Computed values

1. I-42d CuInSe2(110) on I-42d CuInS2(110): r2SCAN+rVV10 with HSE06 band edges valence offset (film less substrate) 0.296 eV, conduction offset (film less substrate) -0.151 eV; vs lab value: the interface of CuInS2 with CuInSe2: valence band offset 0.87 eV (in size, core-level XPS)
2. Cd₈LiNi₄ [I4/mmm, no. 139]: r2SCAN+rVV10 work of adhesion to Mg(0001) by r2SCAN+rVV10 2.35 J/m², wetting ratio with Mg(0001) by r2SCAN+rVV10 1.661
3. TiNb₃O₆ (101̄1) deposited on CuGaSe₂ (110): r2SCAN+rVV10 work of separation 0.909 J/m², shortest distance across 1.90 Å, interface dipole -0.943 eV
4. SrZn₂As₂ (0001)/KPrS₂ (0001) heterointerface: r2SCAN+rVV10 with HSE06 band edges (remark: 4f levels left out) valence offset (film less substrate) 0.0515 eV, conduction offset (film less substrate) -1.94 eV
5. P41212 TeO2(110) on Fm-3m CeO2(111): r2SCAN+rVV10 work of separation 0.563 J/m², shortest distance across 2.19 Å, interface dipole -0.258 eV
6. ZrSe₃ (001) deposited on CaGe₂O₅ (101̄): r2SCAN+rVV10 work of separation 0.371 J/m², shortest distance across 2.86 Å, interface dipole -0.0272 eV
7. Co₂MnGe (100) contact to Al₅C₃N (0001): r2SCAN+rVV10 with HSE06 band edges (remark: this method failed a lab check: a barrier's change between two metals on one substrate) electron barrier 0.781 eV, hole barrier 1.52 eV
8. Sb₂Te₃ (0001) deposited on BeSe (110): r2SCAN+rVV10 work of separation 0.241 J/m², shortest distance across 3.76 Å, interface dipole -0.0320 eV